Calculations on a neutral As monovacancy (6-fold site) in CaPd<sub>6</sub>As<sub>4</sub> (space group P-6m2, No. 187) (supercell size: 33 atoms) with r²SCAN yield an electronic density of states near the Fermi level (within about 0.4 eV) of 0.516 states/eV per atom.
Calculations on Ni<sub>4</sub>AgIn (space group F-43m, No. 216) with vdW-DF-cx (remark: not the ground state; doubtful) yield an electronic density of states near the Fermi level (within about 0.4 eV) of 1.047 states/eV per atom.
With r2SCAN+SOC, we obtain for a neutral Y antisite on the Ba site in Ba<sub>2</sub>YAg<sub>3</sub>Bi<sub>4</sub> (space group P-4m2, No. 115) (supercell size: 30 atoms) an electronic density of states near the Fermi level (within about 0.4 eV) of 0.407 states/eV per atom.
Calculations on La2Pd4As3Te (space group P-4m2) with HSEsol yield an electronic density of states near the Fermi level (within about 0.4 eV) of 0.364 states/eV per atom.
Calculations on V<sub>3</sub>Sn (space group P4/mmm, No. 123) with HSE06 yield an electronic density of states near the Fermi level (within about 0.4 eV) of 0.669 states/eV per atom.
With r2SCAN+SOC, we obtain for Sn<sub>3</sub>Cu<sub>2</sub>Ag (space group R-3c, No. 167) an electronic density of states near the Fermi level (within about 0.4 eV) of 0.336 states/eV per atom and a mixing energy relative to SnCu and SnAg in the P63/mmc structure of 27.29 meV per atom.
With BEEF-vdW, we obtain for Ca<sub>9</sub>Mg<sub>9</sub>Pd<sub>16</sub>Au<sub>2</sub>Si<sub>18</sub> (space group C2/m, No. 12) (long dopant–dopant distance) an electronic density of states near the Fermi level (within about 0.4 eV) of 0.416 states/eV per atom.
Calculations on Zr<sub>5</sub>Ru<sub>6</sub>Al (space group Immm, No. 71) with HSE06 yield an electronic density of states near the Fermi level (within about 0.4 eV) of 0.199 states/eV per atom.
With rVV10, we obtain for Sr2PdCu3Sn4 (space group P-4m2) an electronic density of states near the Fermi level (within about 0.4 eV) of 0.446 states/eV per atom.
With PBEsol, we obtain for a neutral Sr antisite on the Mg site (next to 8 Mg and 2 Pt) in SrMg<sub>11</sub>Pt (space group P-1, No. 2) (supercell size: 26 atoms) an electronic density of states near the Fermi level (within about 0.4 eV) of 0.496 states/eV per atom.
Calculations on a neutral Au monovacancy (next to 8 Au and 4 Pd) in PdAu<sub>6</sub>Cu (space group P4/mmm, No. 123) (supercell size: 32 atoms) with PBEsol yield an electronic density of states near the Fermi level (within about 0.4 eV) of 0.330 states/eV per atom.
With r²SCAN, we obtain for V<sub>2</sub>Mo<sub>3</sub> (space group R-3m, No. 166) an electronic density of states near the Fermi level (within about 0.4 eV) of 0.625 states/eV per atom.
With MS-PBEl, we obtain for a neutral Sn monovacancy (site 2 of 3) in Ti<sub>2</sub>Sn<sub>3</sub>SSe<sub>9</sub> (space group P1, No. 1) (supercell size: 30 atoms) an electronic density of states near the Fermi level (within about 0.4 eV) of 0.351 states/eV per atom.
Calculations on BIn<sub>3</sub>Sb<sub>2</sub>As<sub>2</sub> (space group Cmm2, No. 35) with r²SCAN yield an electronic density of states near the Fermi level (within about 0.4 eV) of 0.115 states/eV per atom.
With r²SCAN, we obtain for a neutral Mn antisite on the Ni site in Mg<sub>2</sub>MnNi<sub>3</sub> (space group P6<sub>3</sub>/mmc, No. 194) (supercell size: 36 atoms) an electronic density of states near the Fermi level (within about 0.4 eV) of 0.552 states/eV per atom, a spin polarization ratio near the Fermi energy of -4.17 %, a net spin magnetization integrated over the cell of 27.34 Bohr magnetons and a maximum local spin moment of 3.556 Bohr magnetons.
With PBEsol, we obtain for Zr2Sn (space group P4/nmm) an electronic density of states near the Fermi level (within about 0.4 eV) of 0.787 states/eV per atom.